| Crystal | Symmetry | Case | Method | Closest Br-Al contact [angstrom] | Closest Br-Ti contact [angstrom] | Closest Br-N contact [angstrom] |
|---|---|---|---|---|---|---|
| TiAlN2 | I41/amd | interstitial Br, another low site, Br takes a site of N and pushes that atom out, Br next to 3 Al and 3 Ti and 11 N, host N displaced off the lattice sites, 0.10 Å from the nearest ideal N site | r2SCAN | 2.33 | 2.34 | 2.75 |